Calculated properties

| Formula | Symmetry | Case | Method | Result |
|---|---|---|---|---|
| fluorite-type lanthanum dihydride | No. 225 | relaxed from I4/mmm | TPSS | electronic DOS in a window of about ±0.2 eV centered on the Fermi energy 0.296 states/eV per atom; average Fermi velocity 5.430 10⁵ m/s |
| Zn₆SeTe₅ | No. 8 | - | DFT-PBEsol | theoretical density 5.693 g/cm³; avg. NN distance rNN 2.551 Å; unit cell dimension a 7.343 Å; lattice parameter b 12.72 Å; lattice parameter c 7.343 Å; conventional-cell β 109.4 ° |